DFT results

Phosphorus substituting for oxygen (3-fold site) in a sheet of palladium selenite (1 in 18) was studied in DFT-HSE06 (remark: doubtful: it relaxed to a cell whose proportions differ from the given one's by over 8%), where its electron affinity equals 3.74 eV.